Simulation summary

YbCd(OH)2Cl2 in P3m1, trigonal
functional: r2SCAN+rVV10
computed Eg: 0.00 eV

MnAl2Sb2(PO4)6 in R-3, rhombohedral
functional: r2SCAN+U
computed Eg: 4.20 eV

Rb4BaSi3O9 in Ama2, orthorhombic
functional: HSE06 hybrid DFT
computed Eg: 5.88 eV

C13H7Cl3O2 in P-1, triclinic
functional: HSE06 hybrid DFT
computed Eg: 4.25 eV